First-principles data

1. La2Pd6P (R-3m), (0001) surface, 5.7 Å film: HSE06 hybrid DFT workfunction 4.36 eV